Simulation summary

formula & system & theory & remark & result \\
\hline
intergranular diffusion of Co along the Σ5 (210)[001] symmetrical tilt boundary in fcc Cu & - & RPBE & the same calculation in r2SCAN missed its lab check & Q ∥ [001] (incl. any defect formation) 0.78 eV; Q ∥ [1-20] (incl. any defect formation) 0.78 eV; activation energy difference relative to bulk diffusion, along the easiest direction -1.06 eV; activation energy in the easiest direction minus the bulk value, plus the segregation energy -1.06 eV \\
Sn diffusion along the coincidence interface of Mo(001) with TiN(001) & matched at 8:9 surface cells, rotated by 45°, TiN strained by -0.7% and -0.7% & r2SCAN & this method missed its lab check; an idealized interface & Q ∥ [010] (incl. any defect formation) 3.05 eV; Q ∥ [-100] (incl. any defect formation) 3.05 eV; activation energy difference relative to bulk diffusion, along the easiest direction -1.10 eV; activation energy in the easiest direction minus the bulk value, plus the segregation energy -2.42 eV \\
diffusive transport of nitrogen along the Σ3[1-10](112) symmetric tilt GB in iridium (fcc) & - & r2SCAN & this method missed its lab check & Q ∥ [1-10] (incl. any defect formation) 0.68 eV; Q ∥ [11-1] (incl. any defect formation) 1.45 eV; activation energy difference relative to bulk diffusion, along the easiest direction -1.59 eV; activation energy in the easiest direction minus the bulk value, plus the segregation energy -2.23 eV \\
S diffusion along the coincidence interface of Ir(111) with N-terminated TiN(111) & matched at 16:13 surface cells, rotated by 13.9°, TiN strained by 0.8% and 0.8% & PBEsol & the same calculation in r2SCAN missed its lab check; an idealized interface & Q ∥ [-101] (incl. any defect formation) 1.50 eV; Q ∥ [1-21] (incl. any defect formation) 1.50 eV; activation energy difference relative to bulk diffusion, along the easiest direction -1.51 eV; activation energy in the easiest direction minus the bulk value, plus the segregation energy -4.12 eV \\
Ti diffusion along the Σ13 (31-40)[0001] symmetric tilt grain boundary in hcp Ru & - & PBEsol & the same calculation in r2SCAN missed its lab check & Q ∥ [0001] (incl. any defect formation) 3.39 eV; Q ∥ [5-720] (incl. any defect formation) 3.48 eV \\
bulk diffusion of Li in fcc Rh & - & r2SCAN & this method missed its lab check & Arrhenius activation energy for diffusion, including any point-defect formation term 3.46 eV \\
Au diffusion along the coincidence interface of Cu(111) with N-terminated WC-type TaN(0001) & matched at 4:3 surface cells, rotated by 30°, TaN strained by -0.6% and -0.6% & PBEsol & the same calculation in r2SCAN missed its lab check; an idealized interface & Q ∥ [-101] (incl. any defect formation) 1.86 eV; Q ∥ [1-21] (incl. any defect formation) 1.86 eV; activation energy difference relative to bulk diffusion, along the easiest direction -0.07 eV; activation energy in the easiest direction minus the bulk value, plus the segregation energy -0.11 eV \\
B diffusion along the Σ11 (332)[1-10] symmetric tilt grain boundary in bcc W & - & PBEsol & the same calculation in r2SCAN missed its lab check & Q ∥ [1-10] (incl. any defect formation) 2.53 eV; Q ∥ [11-3] (incl. any defect formation) 1.05 eV; activation energy difference relative to bulk diffusion, along the easiest direction -0.56 eV; activation energy in the easiest direction minus the bulk value, plus the segregation energy -3.49 eV \\
F diffusion along the Σ11 (113)[1-10] symmetric tilt grain boundary in bcc Mo & - & PBEsol & the same calculation in r2SCAN missed its lab check & Q ∥ [1-10] (incl. any defect formation) 0.38 eV; Q ∥ [33-2] (incl. any defect formation) 2.48 eV; activation energy difference relative to bulk diffusion, along the easiest direction -0.27 eV; activation energy in the easiest direction minus the bulk value, plus the segregation energy -2.88 eV \\
Co diffusion along the coincidence interface of Ru(0001) with Si-terminated 3C-SiC(111) & 4:3 surface unit cells, twist angle 30°, in-plane strain in SiC of 1.4% and 1.4% & RPBE & the same calculation in r2SCAN missed its lab check; an idealized interface & Q ∥ [2-1-10] (incl. any defect formation) 2.82 eV; Q ∥ [01-10] (incl. any defect formation) 2.82 eV; activation energy difference relative to bulk diffusion, along the easiest direction -1.76 eV; activation energy in the easiest direction minus the bulk value, plus the segregation energy -2.02 eV \\
O diffusion along the Rh(111)/N-terminated TiN(111) coincidence interface & 16:13 surface unit cells, twist angle 13.9°, in-plane strain in TiN of -0.4% and -0.4% & r2SCAN & this method missed its lab check; an idealized interface; metastable, as the host can rebuild around the defect & Q ∥ [-101] (incl. any defect formation) 1.86 eV; Q ∥ [1-21] (incl. any defect formation) 1.86 eV; activation energy difference relative to bulk diffusion, along the easiest direction 0.33 eV; activation energy in the easiest direction minus the bulk value, plus the segregation energy -0.88 eV \\
N diffusion along the Si-terminated 3C-SiC(111)/Rh(111) coincidence interface & 4:3 surface unit cells, twist angle 30°, in-plane strain in SiC of 0.7% and 0.7% & PBEsol & the same calculation in r2SCAN missed its lab check; an idealized interface & Q ∥ [-101] (incl. any defect formation) 1.66 eV; Q ∥ [1-21] (incl. any defect formation) 1.66 eV; activation energy difference relative to bulk diffusion, along the easiest direction 0.26 eV; activation energy in the easiest direction minus the bulk value, plus the segregation energy -0.57 eV \\